Cd2Sc2CP2 (space group P-6m2, hexagonal) by PET-OMAD-S (machine-learned potential) -> lowest optical-branch frequency at the BZ center (negative for an imaginary mode) 70.02 1/cm